Simulation summary

crystal & space group & system & functional & remark & result & lab value \\
\hline
trigonal TlAgPtF$_6$ & P312 & - & PBEsol & - & bulk modulus 26 GPa & - \\
MnCo2Al3 & P4/mmm & - & PBEsol & - & net spin moment 0.3 Bohr magnetons per atom & - \\
monoclinic Sn$_3$Hg$_3$Se$_2$Te$_4$ & Cm & - & MS0 & - & calculated bandgap 0.0 eV & - \\
GeCl2Br2 & C2/c & at 6 GPa & HSE06+D3 & - & average volume per atom 24 Å³ per atom & - \\
tetragonal Sr$_3$Ru$_2$O$_7$ & I4/mmm & -2% biaxial strain in the (110) plane & HISS & - & maximum spin magnetic moment on a single atom 1.292 Bohr magnetons & - \\
cubic VMn$_3$ & Pm-3m & - & PBEsol & - & calculated bandgap 0.0 eV & - \\
tetragonal Ag$_2$AlGaSe$_4$ & I-4 & - & r²SCAN & - & lattice parameter a 6.005 Å; lattice parameter c 10.96 Å; ρ 5.279 g cm⁻³; nearest-neighbor distance averaged over all atoms 2.465 Å; minimum first-shell coordination distance d$_{min}$ of Ga 2.421 Å; longest Ga–neighbour distance in the first coordination sphere 2.421 Å & - \\
monoclinic TaNbC$_2$ & Pm & - & LDA & - & D(E) averaged from about 0.4 eV below to about 0.4 eV above E$_F$ 0.345 states/eV per atom & - \\
tetragonal WRuCu & I4mm & +2% biaxial strain in the (110) plane, other dimensions held & rMS-RPBEl & - & D(E) averaged from about 0.2 eV below to about 0.2 eV above E$_F$ 0.943 states/eV per atom; average Fermi velocity 2.052 10⁵ m/s & - \\
triclinic CdCuGe$_2$P$_3$As & P1 & - & WC & - & D(E) averaged from about 0.2 eV below to about 0.2 eV above E$_F$ 0.490 states/eV per atom & - \\
orthorhombic Ni$_3$AgCuGa$_3$ & Pmm2 & - & LDA & - & calculated bandgap 0.0 eV & - \\
LiGaSe2 & P-4m2 & - & SevenNet-0 (machine-learned potential) & - & bulk modulus 34 GPa & - \\
tetragonal LaNiSnGe$_2$ & I4mm & - & SevenNet-l3i5 (machine-learned potential) & - & c$_{44}$ 14.83 GPa; VRH Poisson's ratio 0.388; longitudinal acoustic velocity (polycrystalline average) 3.919 km/s; polycrystalline shear wave velocity 1.674 km/s; Debye temperature from elastic constants 203.8 K & - \\
wurtzite-stannite Cu$_2$CdSiS$_4$ & - & -0.75% biaxial strain in the (010) plane & r²SCAN & - & calculated smallest valence-to-conduction band gap at the same k-point 1.506 eV & unstrained Cu2CdSiS4 (orthorhombic, Pmn21): band gap = 2.45 eV \\
tetragonal YBiO$_4$ & I4$_1$/amd & - & r²SCAN & doubtful: the cell is unstable against strain in DFT & c$_{11}$ 194.9 GPa; c$_{12}$ 51.68 GPa; c$_{13}$ 87.71 GPa; c$_{33}$ 277.2 GPa; c$_{44}$ 47.67 GPa & - \\
tetragonal SrNbNO$_2$ & P4mm & - & vdW-DF3-opt2 & - & calculated bandgap 1.2 eV & SrNbNO2 (phase not stated): band gap = 1.8 eV \\